Simulation summary

## PtNiAl2 (I4/mmm), (100) surface, 6.2 Å film
GGA-PBEsol results
density of states N(E) averaged over approximately E_F ± 0.2 eV: 0.418 states/eV per atom

## PtPdNi2 (Pmmm), (110) surface, 4.3 Å film
GGA-PBE results
density of states N(E) averaged over approximately E_F ± 0.2 eV: 1.785 states/eV per atom
spin polarization around the Fermi energy: -68.89 %
highest spin magnetic moment among all atomic sites: 0.878 μ_B

## rhombohedral AlIr (R-3m), (11-20) slab, 8.4 Å thick
GGA-PBE results
remark: doubtful
density of states N(E) averaged over approximately E_F ± 0.2 eV: 0.610 states/eV per atom

## HfPd2 (I4/mmm), (110) surface, 4.8 Å film
GGA-PBE results
density of states N(E) averaged over approximately E_F ± 0.2 eV: 0.631 states/eV per atom

## Ti (P6/mmm), (11-20) surface, 6.9 Å film
LDA results
density of states N(E) averaged over approximately E_F ± 0.2 eV: 2.024 states/eV per atom

## fluorite-type Al2Cu, (110) slab, 6.1 Å thick
LDA results
density of states N(E) averaged over approximately E_F ± 0.2 eV: 0.436 states/eV per atom

## CuSe (P4/nmm), sheet, 1 layer
rev-vdW-DF2 results
density of states N(E) averaged over approximately E_F ± 0.2 eV: 0.668 states/eV per atom

## tetragonal TiV4Si3 (I4/mcm), (101) slab, 4.2 Å thick
GGA-PBE results
density of states N(E) averaged over approximately E_F ± 0.2 eV: 0.963 states/eV per atom

## tetragonal MoGeSi (I4mm), (110) slab, 9.3 Å thick
LDA results
density of states N(E) averaged over approximately E_F ± 0.2 eV: 0.596 states/eV per atom

## CaF2-type NiSi2, (111) slab, 12.6 Å thick
AM05 results
density of states N(E) averaged over approximately E_F ± 0.2 eV: 0.327 states/eV per atom

## rock-salt YAs (Fm-3m)
GGA-PBE results
density of states N(E) averaged over approximately E_F ± 0.2 eV: 0.111 states/eV per atom

## cubic TeS3 (Im-3m), (111) slab, 8.0 Å thick
GGA-PBE results
density of states N(E) averaged over approximately E_F ± 0.2 eV: 0.671 states/eV per atom

## VMoN2 (P-3m1), (10-10) surface, 9.7 Å film
PW91 results
density of states N(E) averaged over approximately E_F ± 0.2 eV: 0.523 states/eV per atom

## alpha-ThSi2-type LaSi2 (I41/amd)
GGA-PBE results
density of states N(E) averaged over approximately E_F ± 0.2 eV: 0.471 states/eV per atom

## Ti2CN (P4/mmm), (110) surface, 12.9 Å film
r²SCAN results
density of states N(E) averaged over approximately E_F ± 0.2 eV: 0.302 states/eV per atom

## WGeSi (I4mm)
GGA-PBE results
density of states N(E) averaged over approximately E_F ± 0.2 eV: 0.174 states/eV per atom
average electron speed at the Fermi level: 4.794 10⁵ m/s
G_H: 156.9 GPa
Hill-averaged Young's modulus: 372.4 GPa
elastic constant C11: 362.4 GPa
elastic constant C12: 127.0 GPa

## monoclinic ZrSnSe4 (P2/m), sheet, layer count 2
WC results
density of states N(E) averaged over approximately E_F ± 0.2 eV: 0.241 states/eV per atom

## rock-salt ScBi, (001) slab, 14.9 Å thick
vdW-DF-cx results
density of states N(E) averaged over approximately E_F ± 0.2 eV: 0.193 states/eV per atom

## monoclinic MoSeTe (P21/m), sheet, layer count 2
r²SCAN+D3(BJ) results
density of states N(E) averaged over approximately E_F ± 0.2 eV: 0.304 states/eV per atom

## orthorhombic IrNiGeSi (Pmm2), (110) slab, 9.1 Å thick
r²SCAN results
density of states N(E) averaged over approximately E_F ± 0.2 eV: 0.339 states/eV per atom

## 1H-CaAlSi (P-6m2), (11-20) surface, 4.2 Å film
r²SCAN results
density of states N(E) averaged over approximately E_F ± 0.2 eV: 1.056 states/eV per atom

## trigonal TaWN2 (P3m1)
GGA-PBEsol results
density of states N(E) averaged over approximately E_F ± 0.2 eV: 0.759 states/eV per atom
average electron speed at the Fermi level: 2.722 10⁵ m/s

## TaOs2Al (Fm-3m), (110) surface, 4.4 Å film
GGA-PBEsol results
density of states N(E) averaged over approximately E_F ± 0.2 eV: 0.907 states/eV per atom

## rhombohedral ThPb (R-3m), (11-20) slab, 5.2 Å thick
r²SCAN results
density of states N(E) averaged over approximately E_F ± 0.2 eV: 0.891 states/eV per atom